{"formula": "gaseous ZnCl(OCH2CF3)", "case": "name: chloro(2,2,2-trifluoroethoxo)zinc", "xc": "G0W0@ωB97X-D3(BJ)//ωB97X-D3(BJ)", "remark": "not checked against measurements", "binding energy of occupied level 14 (counted from the highest, with levels of like energy grouped) [eV]": 19.5, "binding energy of occupied level 15 (counted from the highest, with levels of like energy grouped) [eV]": 20.7, "binding energy of occupied level 16 (counted from the highest, with levels of like energy grouped) [eV]": 22.7, "binding energy of occupied level 17 (counted from the highest, with levels of like energy grouped) [eV]": 24.8, "binding energy of occupied level 18 (counted from the highest, with levels of like energy grouped) [eV]": 25.1, "binding energy of occupied level 19 (counted from the highest, with levels of like energy grouped) [eV]": 31.2}